1. amorphous SiO₂ surface bearing 1.4 free OH groups per square nanometer, etch step (*O)Si(OH)3 + H2O(g) → *OH + Si(OH)4(g) (H2O breaking the last Si-O back bond; once the site has reacted with 2 H2O), surface Si with pre-reaction bonds to O of 1.61, 1.63, 1.63 and 1.63 Å, of which the 1.63 Å one breaks, lateral cell area 1.45 nm²: r2SCAN+rVV10 (remark: one patch of a glass that a learned potential made; one site of one small amorphous model; the reference surface relaxed to a lower form; the surface is metastable, as it has a lower form) Si-O distance at the transition state (a bond that the reaction forms) 1.78 Å, O-H distance at the transition state (a bond that the reaction forms) 1.26 Å, scissile O–H bond length in the transition structure 1.16 angstrom, scissile Si–O bond length in the transition structure 1.93 angstrom, lower bound on the imaginary frequency of the transition state 880 1/cm